DFT results

Ag3MnF7 (space group Cm) by r2SCAN+rVV10 => atomic volume 13.3 Å^3/atom
Al2IrO6 (space group No. 136), element: Ir by r²SCAN => avg. screening shift (Ir 4f7/2) -0.10 eV
ScCd3 (space group No. 194) by r²SCAN => shear modulus G 28 GPa, Young's modulus 75 GPa
Ge2TeSe (space group Pm), (001) surface by r2SCAN+rVV10 => surface energy per unit area 0.33 J/m^2